Calculated properties

Task: estimate the PET-MAD-S 1.6 (machine-learned potential) result for the (11$\bar{2}$0) facet of AlInScN$_3$ (P3m1, trigonal) (9.4 Å film).
Answer: E$_{surf}$ 2.3 J/m^2

Q: What does r2SCAN give for the (0001) facet of dititanium trioxide (R$\bar{3}$c, rhombohedral) (11.5 Å film)?
A: The E$_{surf}$ is 1.8 J/m^2.

Q: What does PET-OMat-S (machine-learned potential) give for the (0001) facet of AgLi$_2$P (P6$_3$/mmc, hexagonal) (7.6 Å film)?
A: The E$_{surf}$ is 0.4 J/m^2.

Task: estimate the PBE result for the (101) facet of ZnMg$_2$ (I4/mmm, tetragonal) (12.4 Å film).
Answer: E$_{surf}$ 0.8 J/m^2